Simulation summary

r²SCAN run on CoAgRb2Cl6 (P-3m1), (10-10) surface, 17.8 Å film finished: ionization energy = 5.2 eV
HSE06 run on V4NbB6 (Cmmm) finished: density of states within about 0.4 eV of the Fermi level = 0.268 states/eV per atom
LDA run on Ga3Al3PAs5 (R3) finished: hole mass (harmonic mean over directions) = 0.192 m_e
PBEsol run on CaPdNi3B (P6/mmm), neutral Ca-on-Ni antisite, 36-atom cell finished: density of states within about 0.4 eV of the Fermi level = 0.454 states/eV per atom
PBEsol run on AlLuY2O6 (R-3), neutral point defect H(i), 30-atom cell finished: calculated widest gap near the Fermi level = 3.883 eV, calculated gap between filled and empty levels = 0.000 eV
HSE06 run on ordered Cd0.375Zn0.625Te (Pmm2), neutral point defect Zn(Te) (site 2 of 6), 32-atom cell finished: calculated gap between filled and empty levels = 0.000 eV
HSE06 run on AlCd2AgSe4 (I-42m), neutral point defect V(Se), 32-atom cell, from the pure elements (remark: doubtful: it includes the strain energy of another functional's geometry) finished: formation energy = 3.1 eV
HSE06 run on CrB-type manganese monoboride, (001) surface, 13.2 Å film finished: calculated band gap = 0.0 eV; vs expt.: bulk MnB (Pnma): band gap = 0 eV (a metal, no gap)
PBEsol run on ZrCuAl2 (P4/mmm), neutral C interstitial, 32-atom cell finished: density of states within about 0.4 eV of the Fermi level = 0.361 states/eV per atom
HSE06 run on CuGaCr4S8 (F-43m), neutral Cu-on-Cr antisite, 28-atom cell (remark: not the ground state; doubtful: the moment doesn't fit the electron count, so bands are partly filled on this k-mesh) finished: calculated gap between filled and empty levels = 0.000 eV, net spin moment of the cell = 19.5 μB, largest spin moment on one atom = 3.051 μB
r²SCAN+rVV10 run on WNbTa2Se8 (Pmm2) finished: density of states within about 0.4 eV of the Fermi level = 0.529 states/eV per atom
HSE06 run on Ru3Ti2Sc (P4/mmm) finished: density of states within about 0.4 eV of the Fermi level = 0.293 states/eV per atom
HISS run on Sn2Pd8Pt (Immm), (001) surface, 5.9 Å film finished: work function = 4.9 eV
r²SCAN+SOC run on Hf3IrAu2Al3 (P-62m), (10-10) surface, 11.6 Å film (remark: doubtful: it includes the strain energy of another functional's geometry) finished: surface energy = 2.0 J/m2
SevenNet-l3i5 (machine-learned potential) run on AgPd3 (Cmmm), point defect Cd(Pd) (next to 4 Ag and 8 Pd), 1 in 27 finished: substitution energy = -0.8 eV
HSE06 run on ordered ScTe0.5Se0.5 (P-6m2), neutral point defect Se(Te), 48-atom cell finished: density of states within about 0.4 eV of the Fermi level = 0.506 states/eV per atom
r²SCAN run on Cu3Ag2Co2 (C2/m), (100) surface, 8.5 Å film finished: density of states within about 0.2 eV of the Fermi level = 0.404 states/eV per atom, spin polarisation near the Fermi level = -37.14 %, largest spin moment on one atom = 1.978 μB
PBEsol run on Mo9W10Hf2C21 (P-62m), far pair finished: density of states within about 0.4 eV of the Fermi level = 0.309 states/eV per atom
HSE06 run on Ni4CaSi6 (I-42m), (001) surface, 12.6 Å film finished: work function = 4.3 eV
HSE06 run on Mo2Nb3 (I4/mmm), point defect Mn(Mo), 1 in 10 finished: density of states within about 0.4 eV of the Fermi level = 0.632 states/eV per atom
r²SCAN run on Sn4TiS5Se5, atomically thin sheet finished: lattice constant a = 3.718 Å, lattice constant b = 16.23 Å, height between the outermost atoms = 3.194 Å
MEAM (force field) run on Mn2Fe4Co (C2) finished: volume = 12 Å³/atom
r²SCAN+D3(BJ) run on Ta2W2S7Te (P3m1), neutral Te-on-S antisite (site 3 of 7), 36-atom cell finished: density of states within about 0.4 eV of the Fermi level = 0.427 states/eV per atom
HISS run on Zn3Pt4Mn (Pmmm) finished: density of states within about 0.4 eV of the Fermi level = 0.171 states/eV per atom, spin polarisation near the Fermi level = -6.57 %, largest spin moment on one atom = 4.463 μB